crystal & system & theory & remark & energy of mixing from TiMoSe4 and TiMoTe4 as such sheets [meV/atom] \\
\hline
TiMoTe$_{2}$Se$_{2}$ & 2D sheet & MS2 & doubtful: it includes the strain energy of another functional's geometry & -7.763 \\